First-principles data

tetragonal Y2Ni2Rh5Zn (P4/mbm) by r2SCAN => formation enthalpy -0.47 eV atom⁻¹
tetragonal Y2Pt4AuGa3 (P-4m2) by r2SCAN => formation enthalpy -0.96 eV atom⁻¹